Calculated properties

[DFT-r2SCAN] Zr32N43 [C2/m, #12]: mass density = 5.68 g/cm^3, E_compound − E_competing phases = 48 meV per atom, E_coh = 6.92 eV per atom, density of states at the Fermi energy = 0.11 per eV per atom
[DFT-r2SCAN] Hf2ZrTi2Os5Ir5Al5 [I-4m2]: mass density = 14.44 g/cm^3, E_compound − E_competing phases = 17 meV per atom, E_coh = 7.00 eV per atom
[DFT-r2SCAN] Sr5Ru3H16 [R3m]: mass density = 4.35 g/cm^3, E_compound − E_competing phases = 29 meV per atom, E_coh = 3.35 eV per atom
[DFT-r2SCAN] Mg5Nb4O15 [P-3, #147]: mass density = 4.69 g/cm^3, E_compound − E_competing phases = 33 meV per atom, E_coh = 6.17 eV per atom